DFT results

Within PBEsol, amorphous Ta36Al54N10 (melt-quenched) (remark: a learned potential made the glass) is found to have a N-to-closest-N separation (typ.) of 3.15 angstrom, a typical N–Ta distance (closest Ta to each N) of 2.06 angstrom, a typical N–Al distance (closest Al to each N) of 2.02 angstrom, a Ta-to-closest-Ta separation (typ.) of 2.83 angstrom, a typical Ta–Al distance (closest Al to each Ta) of 2.70 angstrom and an Al-to-closest-Al separation (typ.) of 2.61 angstrom.
Randomly placed interstitial N atoms in Ir (Fm-3m) (5.8 per 100 lattice sites) was studied in PBEsol, where its typical dNN(N–N) equals 4.38 angstrom, its typical interatomic distance from nitrogen to the closest iridium atom equals 1.92 angstrom and its typical dNN(Ir–Ir) equals 2.60 angstrom.